* monoclinic HfGeN2O in #9, (010)-oriented surface, 12.3 Å thick layer: r2SCAN mean distance to the nearest neighbour 1.816 Å, distance between the film's outermost nuclei 11.79 Å, shortest distance between two atoms 1.726 Å
* SrSc2Te4 in P21/m, neutral Te vacancy (next to 4 Sc), 28-atom cell, from the pure elements: AM05 (remark: doubtful: it includes the strain energy of another functional's geometry) formation energy 3.05 eV
* ScRhCuSi2 in I-4m2, neutral Si-on-Rh antisite, 25-atom cell: SCAN+rVV10 density of states within about 0.4 eV of the Fermi level 0.437 states/eV per atom
* monoclinic intermetallic Ni4Al in #12: r2SCAN+rVV10 density of states within about 0.4 eV of the Fermi level 1.255 states/eV per atom